First-principles data

PBE predicts that BaAg2SnS4 [I222] (+2.25% shear strain between [100] and [010]) has a hole mass (harmonic mean over directions) of 0.458 m_e, an energy relative to the unstrained cell of 0.610 meV/atom and a shear stress of 0.329 GPa.
PBEsol predicts that ScSbO4 [I4_1/amd] (on the lattice of ScPO4) has a mean distance to the nearest neighbour of 1.816 Å and a mean distance from the Sb site to its 4 nearest neighbours of 1.789 Å.
PBE predicts that Ga2AsBi [P-4m2] (on the lattice of Ga2AsSb) has a mean distance to the nearest neighbour of 2.553 Å and a mean distance from the Bi site to its 4 nearest neighbours of 2.684 Å.
In experiments on unstrained LaCl3 (hexagonal, P63/m), the static permittivity is 8.02 (single crystal, in the basal plane, 82 K, IR reststrahlen reflection fit). PBE gives hexagonal lanthanum(III) chloride (-0.8% biaxial strain in the (0001) plane) a static dielectric constant of 10.1.